First-principles data

HSE06 run on zincblende InAs in No. 216, Nb-for-In substitution (Nb_In), each chemical potential set to the energy per atom of the pure element (remark: a hybrid suits this metal reservoir poorly; not checked against measurements) finished: formation energy with Fermi level in mid gap = 1.14 eV, most stable charge with Fermi level in mid gap = 1 e, formation energy with Fermi level at valence band top (charge +2) = 0.90 eV, formation energy with Fermi level at valence band top (charge +1) = 0.93 eV, formation energy with Fermi level at valence band top (charge 0) = 1.28 eV
LDA run on Zn/Hf co-substituted wurtzite AlN with cation-site fractions of 8.33% Zn and 8.33% Hf, (0001) film, equibiaxial strain +3%, one SQS realization, cell contents Al40Zn4Hf4N48 (remark: not checked against measurements) finished: static permittivity perpendicular to c (at fixed strain) = 9.44, static permittivity along c (at fixed strain) = 13.08
PBEsol ΔSCF on r²SCAN+rVV10 geometries run on hydroxylated monoclinic HfO2(-111) surface (2.3 terminal OH/nm², 2.3 bridging OH/nm²), surface O atom (bonded to Hf, and to Si of the adsorbate; accepting an H bond from O; level with the adsorbate-free surface's top heavy atom) beside the adsorbed product of the step O-H* + Si2Cl6 → O-Si(SiCl3)Cl2* + HCl (SiCl3 = trichlorosilyl), at a coverage of 0.76/nm² (remark: its lab check passed, but had no case like this; the product may have lower forms) finished: core-level O 1s binding energy (from the vacuum level of the adsorbate-free surface, calibrated to one measured line) = 535.32 eV, core-level O 1s binding-energy shift (relative to the substrate's own line) = -0.03 eV
HSE06 run on 4H-SiC, complex formed by a B-for-C substitution and the F interstitial (B_C–F_i), 4H polytype, charge +1, spin 1/2, on the quasi-cubic site of C, about Cs symmetry, nucleus: C with 4 Si at 1.89 to 1.90 Å, 3.05 Å from the atom with the most spin, mean of 2 alike finished: principal ¹³C hyperfine value (smallest in size) = 7.21 MHz, principal ¹³C hyperfine value (middle in size) = 7.43 MHz, principal ¹³C hyperfine value (largest in size) = 22.8 MHz, core-polarization part of the isotropic ¹³C hyperfine coupling = -5.60 MHz
LDA run on tetragonal Hf0.5Zr0.5O2 (P42/nmc) whose cation sites are 6.25% Ga and 6.25% Sc and whose O sites are 3.12% vacant for charge compensation, relaxed lattice parameters and positions (zero stress), one Hf14Zr14Ga2Sc2O62 SQS, no configurational averaging (remark: the same calculation in r2SCAN+rVV10 missed its lab check; a more distorted form of the stress-free polar phase is lower) finished: energy relative to the polar Pca21 phase = -40.3 meV per formula unit
HSE06 on r²SCAN geometries run on amorphous InGaZnO4, In atom (bonded to 6 O; 3.84 Å from the defect) at an O vacancy (charge +2; the missing O was bonded to 1 In, 1 Ga and 2 Zn; nearest metals Zn at 1.9 Å, Ga at 2.1 Å, Zn at 2.5 Å, In at 3.0 Å and Ga at 3.1 Å) (remark: such values missed their lab check, which had only other elements; a learned potential made the glass) finished: quadrupole coupling C_Q of ¹¹⁵In = 180 MHz
HSE06 + transition-state theory with r²SCAN prefactors run on an O vacancy in amorphous In-Ga-Zn oxide (In:Ga:Zn = 3:1:2), 168-atom sample no. 3 (remark: a learned potential made the glass; not checked against measurements; corrected for the glass's own relaxation) finished: activation energy of the defect's diffusivity (charge +2, 100 to 400 °C) = 1.42 eV, log10 of the diffusivity's Arrhenius prefactor in cm²/s (charge +2, 100 to 400 °C) = -1.2
HSE06-D3(BJ)//r²SCAN+rVV10 run on otherwise H-covered Si(001)-(2×1) with SB steps (rebonded), reaction GeCl2(g) → GeCl2* (addition to dangling bonds; the Ge atom bridges the two sites) at the two atoms of the upper terrace's last dimer (bare Si and bare Si), A = 4.73 nm² per surface cell (remark: not checked against measurements; one of the step's bonds has already formed) finished: adsorption energy before reaction (negative if bound) = -1.49 eV
ωB97M-V//PBE0-D3(BJ) run on gas-phase reaction Zr(N(CH3)2)4 → Zr(N(CH3)2)3 + N(CH3)2 (remark: not checked against measurements) finished: reaction enthalpy at 298 K = 367.7 kJ/mol
HSE06 ΔSCF run on SiO2 on Si(001) under 1.5% biaxial tension, Si atom (bonded to 4 O at 1.53 to 1.70 Å; 1.5 Å from the defect's centre; 4.0 Å into the amorphous SiO2 from the interface) at an O dangling bond (backed by one Si) (charge -1; 5.5 Å into the amorphous SiO2 from the interface) in a stack (remark: atoms' shifts narrowly missed their lab check; one small model of the interface; the frozen core made Si's shifts 12% too large in test molecules; includes this model's interface dipole) finished: core-level Si 2p binding-energy shift (relative to the mean line inside the Si without the defect) = 1.07 eV
a collision-limit estimate on ωB97M(2)//PBE0-D3(BJ) run on gas-phase reaction CoCp(CO)2 → CoCp(CO) + CO (remark: not checked against measurements; far from the other functionals) finished: log10 of an upper bound on the high-pressure rate constant in s⁻¹ (200 °C) = -14.5, log10 of an upper bound on the high-pressure rate constant in s⁻¹ (300 °C) = -8.7, log10 of an upper bound on the high-pressure rate constant in s⁻¹ (400 °C) = -4.7
ωB97M-V//ωB97X-D3(BJ) run on the reactant complex of the gas-phase protolysis Ni(tmeda)Cl2 + CH3OH → Ni(tmeda)(CH3O)Cl + HCl, triplet; tmeda: tetramethylethylenediamine (remark: not checked against measurements) finished: enthalpy at 298 K relative to the separated reactants = -59.3 kJ/mol
rev-vdW-DF2 run on an adlayer of CH2CHCHCH2 on Mo(110), 1.12 nm² cell (remark: a forced packing, past saturation) finished: work function (4.5 per nm²) = 3.82 eV, mean Bader charge per adsorbate (4.5 per nm²) = -0.89 e
rev-vdW-DF2 run on reaction Sc(Me-amd)3* + H* → Sc(Me-amd)2* + HMe-amd* on Al/Sc-terminated Al3Sc(111), HMe-amd: N,N'-dimethylacetamidine, Me-amd: N,N'-dimethylacetamidinate (remark: the saddle is only one stage's, and another may be higher; DFT didn't follow the whole path) finished: Sc-N distance in the transition state (breaking bond) = 2.49 Å, N-H distance in the transition state (forming bond) = 1.25 Å, magnitude of the transition state's imaginary frequency (rigid slab) = 782 cm-1, net Bader charge on the adsorbate in the transition state = -0.49 e, zero-point correction to the forward barrier = -0.04 eV
r²SCAN+rVV10 run on perovskite SrTiO3 with 1 Y for Ti and 1 F for O in 8 formula units, lowest arrangement found, stress-free, space group P1 (remark: not checked against measurements) finished: effective coordination number of Ti = 5.4, largest displacement of Ti from its ideal site = 0.19 Å, mean bond length of Y = 2.161 Å, shortest bond of Y = 2.122 Å, effective coordination number of Y = 6, largest displacement of Y from its ideal site = 0.07 Å
r2SCAN run on wurtzite AlN in P63mc, P on N's site, in its lowest form at each charge (remark: not checked against measurements) finished: lowest principal value of the elastic dipole (positive if it expands the crystal) (charge 0) = 19.5 eV, middle principal value of the elastic dipole (positive if it expands the crystal) (charge 0) = 20.5 eV, highest principal value of the elastic dipole (positive if it expands the crystal) (charge 0) = 20.5 eV
PBEsol on HSE06 geometries run on Si2N2O in No. 36, B-for-Si substitution (B_Si), charge 0, spin 1/2, about C1 symmetry, nucleus: N with 3 Si at 1.71 to 1.75 Å, 2.83 Å from the atom with the most spin finished: isotropic ¹⁴N hyperfine coupling a = 3.02 MHz, axial ¹⁴N hyperfine coupling b (A∥ = a + 2b) = 2.20 MHz, quadrupole coupling eQVzz/h of ¹⁴N = -1.89 MHz, net spin on the atom (in its Voronoi cell) = 0.043 electrons
CCSD(T)//PBE0-D3(BJ) run on the gas-phase reaction SiH3Me → SiH3 + Me finished: bond dissociation enthalpy at 298 K = 366.8 kJ/mol
ωB97M-V//ωB97X-D3(BJ) run on reactant complex of the gas-phase reaction Si(CH3)3(NHSi(CH3)3) + Si(OH)2(OSiH3)2 → Si(CH3)3(OSi(OH)(OSiH3)2) + Si(CH3)3(NH2), singlet; second reactant: a molecular model of a geminal silanol; surface modeled: silica (remark: not checked against measurements) finished: enthalpy at 298 K relative to the separated reactants = -40.7 kJ/mol
RPBE//r²SCAN+rVV10 run on clean Cu(111), 1,2,4-triazole adsorbed, A = 0.88 nm² per cell (remark: not checked against measurements) finished: molecular adsorption energy (negative if bound) = -0.05 eV
transition-state theory on r²SCAN+rVV10 run on amorphous Al2O3 with 7.2 OH per 100 Å² of surface, bis(cyclopentadienyl)dimethylhafnium adsorbed, A = 1.11 nm², P = 10 Pa (remark: not checked against measurements; includes a surface proton's move; one patch of a glass that a learned potential made; the slab has a lower form) finished: log10 of the equilibrium fractional coverage by the intact molecule, ignoring reactions (250 °C) = -7.2
rev-vdW-DF2 run on SiH2I* → SiH2* + I* on the Si-terminated (10-11) surface of hexagonal MoSi2 finished: Si-I distance in the transition state (breaking bond) = 3.17 Å, magnitude of the transition state's imaginary frequency (rigid slab) = 55 cm-1, net Bader charge on the adsorbate in the transition state = -0.27 e, zero-point correction to the forward barrier = 0.01 eV
B3LYP-D4/C-PCM run on fifth transition state in the aqueous cleavage of the Si-N bond of Si(NH2)2F-NHSiH3 (a cluster model of silicon nitride) by HF2⁻, 1 further explicit water, etchant at 1 mol/L, associative path; at this point: H transfer finished: Si-N distance (bond to the leaving group) = 2.046 Å, magnitude of the imaginary frequency = 1009 cm-1
RPBE run on regular zinc-oxygen bond near the interface of amorphous HfO2 on amorphous In3GaZn2O8, 0.9 Å into the amorphous HfO2 from interface 1, total charge 0, reaction: among the atoms of Zn-O + HF, a step that breaks O-H and Hf-O and forms Zn-O, O-Hf and O-H (remark: one path at one site in one model; a more direct path may be much lower; more than one step, with one saddle converged; not checked against measurements) finished: forward barrier = 1.07 eV, reverse barrier = 1.58 eV